Computed values

When an arsenic antisite on the selenium site in CuGa2AsSe2 in I-4m2, #119 is calculated with DD-RSH-CAM (remark: further charges may be stable), the (0/1-) acceptor level above the valence band is 0.72 eV and the (0/1-) acceptor level below the conduction band is 0.47 eV.